Calculated properties

A surface Hf atom (bonded to 5 O, and to 2 O of the adsorbate; 1.3 Å below the adsorbate-free surface's top heavy atom) beside reacted CO2 (turned into CH2NO2 (with NH2 from the slab, on Hf)) on aminated (001) surface of monoclinic HfO2 with 3.8 bridging NH2 and 3.8 bridging OH groups per nm² (surface concentration Γ = 0.95 nm⁻²) was studied in r2SCAN on r2SCAN+rVV10 geometries (remark: the surface is metastable, as it has a lower form; other products may be lower), where its Bader effective charge of hafnium in the ground state equals 2.62 e and its Bader charge on Hf in the core-hole state, including the charge of the hole equals 2.76 e.